Calculated properties

Task: estimate the r²SCAN result for Ru-site Cu at the commensurate RuAl(110)/3C-SiC(111) heterointerface, Si-terminated on the SiC side (substitutional solute on the Ru sublattice at 3.4 Å from the interfacial plane, 1.64 nm² per solute, 13:20 supercell matching, rotation 16.1°, in-plane strain in SiC of 0.8% and -1.3%) (remark: not checked against measurements; an idealized interface, with no sites tried inside the SiC; the host has moments that may be an artifact).
Answer: solute segregation energy, referenced to a substitutional site in bulk RuAl (negative values favour segregation) 0.01 eV

Task: estimate the BEEF-vdW on rescaled rev-vdW-DF2 geometries result for N in place of one Al atom in the top plane of the Al/Rh-terminated RhAl(110) surface (N relaxes off the site) (remark: the same calculation in rev-vdW-DF2 missed its lab check on pure metals; metastable, as the impurity lies lower away from the site).
Answer: energy change on replacing one aluminum atom with nitrogen drawn from gaseous NH₃ less 3/2 H₂, the removed atom going to solid aluminum 4.43 eV and energy of the impurity at this site relative to the same kind of site 4.3 Å deep (negative means more stable here) -1.42 eV